Computed values

crystal; space group; case; experiment; method; remark; calculated minimum vertical band gap [eV]
cesium lead bromide; I4/mcm; (100) face, 8.3 Å thick film; -; PBE; -; 2.639
zinc-blende cadmium selenide; F4̄3m; (110) face, 12.9 Å thick film; bulk CdSe (sphalerite, F-43m): band gap = 1.7 eV (300 K, direct); MS2; -; 1.481
In2AlPAs2; Imm2; (010) surface, 6.2 Å film; -; r2SCAN; -; 1.231
aluminum tantalate; I4₁md; -; -; HSE06@PBE; -; 4.573
HfZrO4; Pc; -; -; r2SCAN; -; 4.781
Ba₂Sn; Pnma; (010) face, 5.7 Å thick film; -; LDA; doubtful; 0.605
HgCdSTe; P3m1; (112̄0) face, 4.4 Å thick film; -; WC; -; 2.294
thorium tritelluride; P2₁/m; sheet, 2-layer; -; rVV10; -; 0.569